First-principles data

CaSc2Au3 (space group P4/mmm) by r²SCAN → mean Bader basin volume V$_{Bader}$ of Ca 14.0 Å^3, mean Bader basin volume V$_{Bader}$ of Sc 10.9 Å^3, mean Bader basin volume V$_{Bader}$ of Au 29.4 Å^3
monoclinic K$_{2}$ThSe$_{3}$ (space group C2/m) by r²SCAN → non-SOC r2SCAN band gap 3.05 eV